Calculated properties

compound	symmetry	functional	result
cubic N1 Sn1 Y3	Pm-3m	r²SCAN	mean net atomic charge of Y from Bader analysis 1.49 e; mean net atomic charge of Sn from Bader analysis -2.37 e; mean net atomic charge of N from Bader analysis -2.10 e
trigonal Cl6 Cr1 Pb1 Rb1	P312	r²SCAN+U+rVV10	mean net atomic charge of Rb from Bader analysis 0.89 e; mean net atomic charge of Pb from Bader analysis 1.34 e; mean net atomic charge of Cr from Bader analysis 1.68 e; mean net atomic charge of Cl from Bader analysis -0.65 e
monoclinic Co3 Si4	C2/m	r²SCAN	mean net atomic charge of Co from Bader analysis -0.56 e; mean net atomic charge of Si from Bader analysis 0.42 e
Ra2PdO3	Immm	r²SCAN	mean net atomic charge of Ra from Bader analysis 1.55 e; mean net atomic charge of Pd from Bader analysis 0.70 e; mean net atomic charge of O from Bader analysis -1.27 e
monoclinic C12H10N4O2	P2_1/c	r²SCAN+rVV10	mean net atomic charge of C from Bader analysis 0.50 e; mean net atomic charge of H from Bader analysis 0.17 e; mean net atomic charge of O from Bader analysis -1.21 e; mean net atomic charge of N from Bader analysis -1.34 e
rhombohedral Bi2Se3	-	r²SCAN+rVV10	mean net atomic charge of Bi from Bader analysis 1.11 e; mean net atomic charge of Se from Bader analysis -0.74 e
tetragonal Ag3 Ba2 Ge4 In1	P-4m2	r²SCAN	mean net atomic charge of Ba from Bader analysis 1.28 e; mean net atomic charge of Ag from Bader analysis -0.36 e; mean net atomic charge of In from Bader analysis 0.26 e; mean net atomic charge of Ge from Bader analysis -0.44 e
orthorhombic Mg3 Pt1 Zn1	Pmmn	r²SCAN	mean net atomic charge of Mg from Bader analysis 1.51 e; mean net atomic charge of Pt from Bader analysis -3.08 e; mean net atomic charge of Zn from Bader analysis -1.44 e
orthorhombic Ge1 La1 N1 Ru2	Cmcm	r²SCAN	mean net atomic charge of La from Bader analysis 1.65 e; mean net atomic charge of Ru from Bader analysis -0.12 e; mean net atomic charge of Ge from Bader analysis -0.13 e; mean net atomic charge of N from Bader analysis -1.28 e
trigonal Li1 Nb1 S1 Se1	P-3m1	r²SCAN	mean net atomic charge of Li from Bader analysis 0.89 e; mean net atomic charge of Nb from Bader analysis 1.43 e; mean net atomic charge of Se from Bader analysis -1.10 e; mean net atomic charge of S from Bader analysis -1.22 e
tetragonal Cr1 Ir5 Rh2	I4/mmm	r²SCAN	mean net atomic charge of Cr from Bader analysis 1.15 e; mean net atomic charge of Rh from Bader analysis 0.08 e; mean net atomic charge of Ir from Bader analysis -0.26 e
UNTe	P4/nmm	r²SCAN	mean net atomic charge of U from Bader analysis 2.17 e; mean net atomic charge of N from Bader analysis -1.45 e; mean net atomic charge of Te from Bader analysis -0.72 e
Zr3Hg	Pm-3n	r²SCAN	mean net atomic charge of Zr from Bader analysis 0.68 e; mean net atomic charge of Hg from Bader analysis -2.03 e
KNa2In3I6	C2/m	r²SCAN+rVV10	mean net atomic charge of K from Bader analysis 0.81 e; mean net atomic charge of Na from Bader analysis 0.87 e; mean net atomic charge of In from Bader analysis 0.64 e; mean net atomic charge of I from Bader analysis -0.74 e
monoclinic Br8 Ca3 K2	C2/m	r²SCAN+rVV10	mean net atomic charge of K from Bader analysis 0.86 e; mean net atomic charge of Ca from Bader analysis 1.56 e; mean net atomic charge of Br from Bader analysis -0.80 e
monoclinic Cl8 Ga2 Na1 Pa1	P2/m	r²SCAN+rVV10	mean net atomic charge of Na from Bader analysis 0.90 e; mean net atomic charge of Ga from Bader analysis 0.77 e; mean net atomic charge of Pa from Bader analysis 2.65 e; mean net atomic charge of Cl from Bader analysis -0.64 e
švenekite (CaH4As2O8)	-	r²SCAN	mean net atomic charge of Ca from Bader analysis 1.69 e; mean net atomic charge of H from Bader analysis 0.65 e; mean net atomic charge of As from Bader analysis 2.83 e; mean net atomic charge of O from Bader analysis -1.25 e
BaZnTiF7	P21/c	r²SCAN+U	mean net atomic charge of Ba from Bader analysis 1.77 e; mean net atomic charge of Zn from Bader analysis 1.51 e; mean net atomic charge of Ti from Bader analysis 2.20 e; mean net atomic charge of F from Bader analysis -0.78 e
NiIrP	F-43m	r²SCAN	mean net atomic charge of Ni from Bader analysis 0.29 e; mean net atomic charge of Ir from Bader analysis -0.35 e; mean net atomic charge of P from Bader analysis 0.06 e
monoclinic Ir3 Ni4 Zn1	C2/m	r²SCAN	mean net atomic charge of Ni from Bader analysis 0.17 e; mean net atomic charge of Ir from Bader analysis -0.41 e; mean net atomic charge of Zn from Bader analysis 0.57 e
Fe3Rh3Pt2	Pmmm	r²SCAN	mean net atomic charge of Fe from Bader analysis 0.78 e; mean net atomic charge of Rh from Bader analysis -0.25 e; mean net atomic charge of Pt from Bader analysis -0.79 e
AgAu4Sb	Cmmm	r²SCAN	mean net atomic charge of Ag from Bader analysis 0.26 e; mean net atomic charge of Au from Bader analysis -0.23 e; mean net atomic charge of Sb from Bader analysis 0.67 e
K4Rh3IrSe8	R-3m	r²SCAN	mean net atomic charge of K from Bader analysis 0.78 e; mean net atomic charge of Rh from Bader analysis 0.36 e; mean net atomic charge of Ir from Bader analysis 0.27 e; mean net atomic charge of Se from Bader analysis -0.56 e
monoclinic As1 Br6 Rb3	P2_1/c	r²SCAN+rVV10	mean net atomic charge of Rb from Bader analysis 0.85 e; mean net atomic charge of As from Bader analysis 1.10 e; mean net atomic charge of Br from Bader analysis -0.61 e
rhombohedral Cu1 Ga1 In1 O4	R3m	r²SCAN+U	mean net atomic charge of Cu from Bader analysis 1.22 e; mean net atomic charge of In from Bader analysis 1.97 e; mean net atomic charge of Ga from Bader analysis 1.95 e; mean net atomic charge of O from Bader analysis -1.28 e
triclinic Cd2 Hg1 O6 Pu1	P1	r²SCAN+U	mean net atomic charge of Hg from Bader analysis 1.06 e; mean net atomic charge of Cd from Bader analysis 1.34 e; mean net atomic charge of Pu from Bader analysis 2.67 e; mean net atomic charge of O from Bader analysis -1.07 e
monoclinic Br6 Co2 Tl1	C2/c	r²SCAN+U+rVV10	mean net atomic charge of Tl from Bader analysis 0.89 e; mean net atomic charge of Co from Bader analysis 1.09 e; mean net atomic charge of Br from Bader analysis -0.51 e
tetragonal Ge1 La1 Mg2 Pt1	I4mm	r²SCAN	mean net atomic charge of La from Bader analysis 1.59 e; mean net atomic charge of Mg from Bader analysis 1.50 e; mean net atomic charge of Pt from Bader analysis -2.61 e; mean net atomic charge of Ge from Bader analysis -1.98 e
monoclinic Ac2 Cs1 I1 O8	P2/m	r²SCAN	mean net atomic charge of Cs from Bader analysis 0.87 e; mean net atomic charge of Ac from Bader analysis 2.34 e; mean net atomic charge of I from Bader analysis 3.58 e; mean net atomic charge of O from Bader analysis -1.14 e
rhombohedral As1 O7 Sc3	R3m	r²SCAN	mean net atomic charge of Sc from Bader analysis 2.11 e; mean net atomic charge of As from Bader analysis 2.91 e; mean net atomic charge of O from Bader analysis -1.32 e
tetragonal Au5 Rh1 Zn8	I-4	r²SCAN	mean net atomic charge of Rh from Bader analysis -0.64 e; mean net atomic charge of Au from Bader analysis -0.70 e; mean net atomic charge of Zn from Bader analysis 0.52 e
AgGa6Al3	Cmc21	r²SCAN	mean net atomic charge of Ag from Bader analysis -0.56 e; mean net atomic charge of Ga from Bader analysis -0.39 e; mean net atomic charge of Al from Bader analysis 0.97 e